formula; space group; system; method; remark; classical hole capture barrier at charge -1 from the configuration coordinate diagram [eV]
monoclinic HfO2; P21/c; Cd on Hf's site, net spin 0 μB at charge 0 and 1 μB at charge -1; r2SCAN meta-GGA; "one charge is never the lowest (negative U); one vibration describes it poorly; the host also self-traps holes; from an extrapolated curve; such barriers missed their lab check, and real ones can be far lower"; 0.43